With a mean-field microkinetic model on rev-vdW-DF2 (worse than guessing on published processes), we obtain for plasma-free ALD of Mo metal on Mo(110) by successive pulses of MoOCl₃, CH₃CH₂I and H₂ (doses: 10 Pa for 2 s then 100 Pa for 10 s then 100 Pa for 10 s, with 5 s purges) (remark: this model missed its lab check; saturation is unsure, as dense layers rebuild the surface; by-products leave only because the model's crowding weakens their binding; unlimited, CVD-like growth from an endless supply of gas; not yet steady) a net Mo growth per cycle (300 °C) of 0.18 atoms/nm².

With a mean-field microkinetic model on rev-vdW-DF2 (worse than guessing on published processes), we obtain for Mo₃Si thermal ALD with alternating MoF₆ and SiH₂I₂ pulses, MoF₆ first, on Si-terminated Mo₃Si(110) (doses: 10 Pa for 2 s then 100 Pa for 10 s, with 5 s purges) (remark: this model missed its lab check; some by-products' volatility is assumed; saturation is unsure, as dense layers rebuild the surface; by-products leave only because the model's crowding weakens their binding; self-limited growth, off the film's composition; the amount may depend on the film's assumed reach) a net Mo growth per cycle (200 °C) of 14 atoms/nm², a net Si growth per cycle (200 °C) of 27 atoms/nm², a net Mo growth per cycle (300 °C) of 14 atoms/nm², a net Si growth per cycle (300 °C) of 28 atoms/nm², a net Mo growth per cycle (400 °C) of 16 atoms/nm² and a net Si growth per cycle (400 °C) of 32 atoms/nm².

With a mean-field microkinetic model on r2SCAN+rVV10//rev-vdW-DF2 (worse than guessing on published processes), we obtain for thermal ALD, film: MoSi₂, starting surface: tetragonal MoSi₂(112), Si-terminated, pulse sequence: Mo(CO)₆, SiH₄, H₂ (doses: 10 Pa for 2 s then 100 Pa for 10 s then 100 Pa for 10 s, with 5 s purges) (remark: this model missed its lab check; the model has no sink for the precursor's carbon, so any that stays limits growth; saturation is unsure, as dense layers rebuild the surface; no growth of MoSi2; that may be false, as this functional puts deposition too far uphill) a net Mo growth per cycle (400 °C) of 0.0083 atoms/nm² and a net Si growth per cycle (400 °C) of 0.017 atoms/nm².